DFT results

r²SCAN on HSE06 geometries predicts that molybdenum replacing gallium (Mo_Ga) in monoclinic Ga2O3 (charge +2, spin 1/2, on the Ga site with 6 O at a mean 2.00 Å, about Cs symmetry, nucleus: Ga with 4 O at 1.81 to 1.94 Å, 3.38 Å from the atom with the most spin) (remark: the isotropic part lacks core polarization; in a test radical the isotropic part was over 25% off the all-electron value) has a gallium-69 contact hyperfine constant of 8.22 MHz and a ⁶⁹Ga anisotropic hyperfine parameter b (A∥ = a + 2b) of 0.44 MHz.

HSE06 hybrid DFT gives the complex formed by iron replacing gallium and a native nitrogen interstitial (Fe_Ga–N_i) in GaN (charge -1, spin 3/2, about Cs symmetry, nucleus: Ga with 4 N at 1.89 to 1.96 Å, 3.19 Å from the atom with the most spin, mean of 2 alike) (remark: the isotropic part lacks core polarization) a gallium-69 contact hyperfine constant of 8.28 MHz and a ⁶⁹Ga anisotropic hyperfine parameter b (A∥ = a + 2b) of -0.50 MHz.